DFT results

When orthorhombic ZrSnTe3 (space group No. 62) is calculated with HSE06, the calculated least direct gap is 0.63 eV, the calculated band gap with spin-orbit coupling is 0.42 eV and the calculated least direct gap with spin-orbit coupling is 0.45 eV.

When triclinic C13H9AlBCl6N (space group No. 2) is calculated with HSE06, the calculated least direct gap is 2.56 eV and the calculated band gap with spin-orbit coupling is 2.52 eV.

When K2LiTiP2 (space group Ibam) is calculated with HSE06, the calculated least direct gap is 1.66 eV.

When triclinic KHg2InF8 (space group No. 2) is calculated with HSE06, the calculated least direct gap is 4.11 eV, the calculated band gap with spin-orbit coupling is 3.80 eV and the calculated least direct gap with spin-orbit coupling is 4.01 eV.